DFT results

LiNbO3-type zinc metatitanate(11-20) surface, thickness t = 7.7 Å by PET-OMat-S (machine-learned potential) → surface energy σ 0.95 J m-2
In2GaAlSb4 (Pmm2, no. 25) by PBE → calculated E_LUMO − E_HOMO 0.153 eV
InGaPAs (Cm, no. 8), As-site Se (site 3 of 3), 16.7% Se substitution by PBE+D3 → calculated max. energy gap near EF 0.285 eV, calculated E_LUMO − E_HOMO 0.000 eV
Ag3Cu3Sn2 (Pm) by LDA (remark: doubtful: it includes the strain energy of another functional's geometry) → formation energy from the elements 0.07 eV/atom
NbW2MoS8 (P-6m2, no. 187) by GFN1-xTB (tight binding) → electronic DOS in a window of about ±0.4 eV centered on the Fermi energy 0.241 states/eV per atom
GaAs (gallium(III) arsenide) (P3m1, no. 156) by PBEsol → calculated max. energy gap near EF 0.407 eV, calculated E_LUMO − E_HOMO 0.407 eV [experiment: GaAs (cubic, F-43m): band gap = 1.35 eV]
SnGeO4 (P-3m1, no. 164), neutral interstitial H atom, 24 atoms per supercell, pure elements as reference by MS2 (remark: doubtful: it includes the strain energy of another functional's geometry) → formation enthalpy 0.00 eV
In3Ga2Sb2As3 (Cm, no. 8), neutral In antisite on the Ga site (next to 1 As and 3 Sb), 30 atoms per supercell, pure elements as reference by LDA (remark: doubtful: it includes the strain energy of another functional's geometry) → formation enthalpy -0.03 eV